Calculated properties

We ran mBEEF on Y₂RhNiAl [Imm2] and found that its density of states N(E) averaged over approximately E_F ± 0.2 eV is 0.723 states/eV per atom.
We ran BEEF-vdW on Ga substituting for Ge in V6AlGe [Pm-3] (1 in 4) and found that its density of states N(E) averaged over approximately E_F ± 0.4 eV is 1.414 states/eV per atom, its degree of spin polarisation around E_F is -5.55 %, its total spin magnetic moment of the cell is 5.284 Bohr magnetons and its largest local magnetic moment (spin contribution) is 0.186 Bohr magnetons.
When a Lu_Y center in Mg₃YPd₄ [P4/mmm] (1 out of 4) is calculated with HSE06 hybrid DFT, the density of states N(E) averaged over approximately E_F ± 0.4 eV is 0.305 states/eV per atom.
We ran HSE06 hybrid DFT on the (001) surface of BaSn₂O₃ [Imma] (15.4-Å-thick slab) and found that its electron affinity (EA) is 3.02 eV.
When Zr5Ti3N4 [Pmm2] is calculated with DFT (PBEsol), the density of states N(E) averaged over approximately E_F ± 0.4 eV is 0.553 states/eV per atom.
When the (100) surface of Ag₇Cu₂ [C2/m] (17.3-Å-thick slab) is calculated with HSE12s, the calculated band gap is 0.00 eV.
We ran SG4 on Pb₂CN₂Br₂ [C2/m] and found that its atomic volume is 22.6 Å3/atom.
We ran DFT-LDA on the (010) surface of Rh2O3(II)-type indium oxide (8.3-Å-thick slab) (remark: doubtful: it includes the strain energy of another functional's geometry) and found that its specific surface energy is 1.62 J m⁻².
We ran PBEsol+DMFT on an Al_Ni center (6-fold site) in ScNi₅ [P6/mmm] (6.67% Al substitution) and found that its largest local d moment surviving at long times in the paramagnet is 0.153 Bohr magnetons and its largest instantaneous d-shell magnetic moment is 1.022 Bohr magnetons.
We ran SG4 on MoPdSe₄ [P2₁/c] and found that its atomic volume is 18.8 Å3/atom.
When the (110) surface of ZnO [I4/m] (11.6 Å film) is calculated with HSE06 hybrid DFT, the nearest-neighbor distance averaged over all atoms is 1.909 Å, the slab thickness between the outermost nuclei is 9.558 Å and the minimum interatomic distance is 1.887 Å.
We ran r2SCAN meta-GGA on Sr₃Ag₃Zn₇Ga [P1] (dopants close together) (remark: doubtful: the reference from which the result counts may be unsound) and found that its E_int of the pair (< 0 for attraction) is 0.038 eV.